DFT results

ordered Ba₀.₅Sr₀.₅PtGe₃ (space group No. 38)
functional: HSE
formation enthalpy: -0.68 eV per atom

ordered MgAgGaSe₁.₅S₁.₅ (space group No. 1)
functional: PET-OMat-S (machine-learned potential)
formation enthalpy: -0.74 eV per atom

NbTi2C2N (space group P3m1)
functional: HSE
remark: doubtful: it includes the strain energy of another functional's geometry
formation enthalpy: -1.14 eV per atom

SbAs3S2Se4 (space group Cm)
functional: HSE06+D3(BJ)
formation enthalpy: -0.17 eV per atom